Simulation summary

formula & symmetry & method & remark & ΔE_mix vs. Pm-3m CsPbBr3 and Pm-3m CsPbI3 [meV/atom] \\
\hline
tetragonal CsPbIBr2 & P4/mmm, #123 & PBE & doubtful: the cell and its end members may not have kept one structure & 3.803 \\
CsPbI2Br perovskite & P4/mmm & PBE & doubtful: the cell and its end members may not have kept one structure & 2.479 \\